Calculated properties

We ran DFT (r2SCAN) on monoclinic In4Sb2Se9 [P2_1/m, no. 11] and found that its optical dielectric constant calculated with r2SCAN is 9.59.
We ran DFT (r2SCAN) on trigonal CsCu3S2 [P-3m1, no. 164] and found that its optical dielectric constant calculated with r2SCAN is 4.78.
We ran DFT (r2SCAN) on rhombohedral AgAsO3 [R-3, no. 148] and found that its optical dielectric constant calculated with r2SCAN is 4.45.
When cubic ordered Mg0.75Zn0.25S [P-43m, no. 215] is calculated with DFT (r2SCAN), the optical dielectric constant calculated with r2SCAN is 4.13.
When clinopyroxene CaZnGe2O6 [C2/c] is calculated with DFT (r2SCAN), the optical dielectric constant calculated with r2SCAN is 3.48.
When tetragonal NaZnP [P4/nmm, no. 129] is calculated with DFT (r2SCAN), the optical dielectric constant calculated with r2SCAN is 7.86.
When monoclinic Zn2Sn2SbAs3 [C2, no. 5] is calculated with DFT (r2SCAN), the optical dielectric constant calculated with r2SCAN is 15.49.
We ran DFT (r2SCAN) on orthorhombic Y2MgS4 [Pnma, no. 62] and found that its optical dielectric constant calculated with r2SCAN is 4.99.
We ran DFT (r2SCAN) on orthorhombic MgHg2Se3 [Imm2, no. 44] and found that its optical dielectric constant calculated with r2SCAN is 8.19.
When orthorhombic BiAsS3 [Pnma, no. 62] is calculated with DFT (r2SCAN), the optical dielectric constant calculated with r2SCAN is 10.69.
When Ca6HfO8 [Fm-3m] is calculated with DFT (r2SCAN), the optical dielectric constant calculated with r2SCAN is 3.39.
When monoclinic ZnBeSi2N4 [Pc, no. 7] is calculated with DFT (r2SCAN), the optical dielectric constant calculated with r2SCAN is 4.56.
When Rb2In2B2P4O16(OH)2 [P-1] is calculated with DFT (r2SCAN), the optical dielectric constant calculated with r2SCAN is 2.59.
When monoclinic In4S5 [C2/m, no. 12] is calculated with DFT (r2SCAN), the optical dielectric constant calculated with r2SCAN is 7.48.
When LaSeS [P21/c] is calculated with DFT (r2SCAN), the optical dielectric constant calculated with r2SCAN is 10.99.
When orthorhombic ordered Mg0.75Zn0.25Te [Pmm2, no. 25] is calculated with DFT (r2SCAN), the optical dielectric constant calculated with r2SCAN is 5.56.
When monoclinic Mg8Hg7SnO16 [C2/m, no. 12] is calculated with DFT (r2SCAN), the optical dielectric constant calculated with r2SCAN is 9.42.
We ran DFT (r2SCAN) on monoclinic TlHfF5 [P2_1/c, no. 14] and found that its optical dielectric constant calculated with r2SCAN is 2.87.
We ran DFT (r2SCAN) on orthorhombic MgZn2S3 [Cmc2_1, no. 36] and found that its optical dielectric constant calculated with r2SCAN is 4.77.
We ran DFT (r2SCAN) on orthorhombic TlAgS [Pnma, no. 62] and found that its optical dielectric constant calculated with r2SCAN is 10.50.
When clinopyroxene zinc metasilicate is calculated with DFT (r2SCAN), the optical dielectric constant calculated with r2SCAN is 3.05.
When MgIn2GeN4 [Pc] is calculated with DFT (r2SCAN), the optical dielectric constant calculated with r2SCAN is 5.93.
When tetragonal Cs2CaH4 [I4/mmm, no. 139] is calculated with DFT (r2SCAN), the optical dielectric constant calculated with r2SCAN is 3.02.
We ran DFT (r2SCAN) on monoclinic In2Sn3S7 [P2_1/m, no. 11] and found that its optical dielectric constant calculated with r2SCAN is 10.08.
When monoclinic Y2Si3O3N4 [P2_1, no. 4] is calculated with DFT (r2SCAN), the optical dielectric constant calculated with r2SCAN is 4.12.
We ran DFT (r2SCAN) on orthorhombic Sr2ZnAsP [Cmc2_1, no. 36] and found that its optical dielectric constant calculated with r2SCAN is 8.69.
We ran DFT (r2SCAN) on rhombohedral ordered Hg0.2Cd0.8S [R3m, no. 160] and found that its optical dielectric constant calculated with r2SCAN is 6.19.
We ran DFT (r2SCAN) on orthorhombic chlorotrifluoromethane [Cmc2_1, no. 36] and found that its optical dielectric constant calculated with r2SCAN is 2.02.
We ran DFT (r2SCAN) on trigonal Cd3PCl3 [P-3m1, no. 164] and found that its optical dielectric constant calculated with r2SCAN is 4.46.
We ran DFT (r2SCAN) on orthorhombic K2MgTe2 [Ibam, no. 72] and found that its optical dielectric constant calculated with r2SCAN is 3.96.
When cubic LiMg6GaO8 [Fm-3m, no. 225] is calculated with DFT (r2SCAN), the optical dielectric constant calculated with r2SCAN is 3.12.
When rhombohedral TiNb3O6 [R-3, no. 148] is calculated with DFT (r2SCAN), the optical dielectric constant calculated with r2SCAN is 9.39.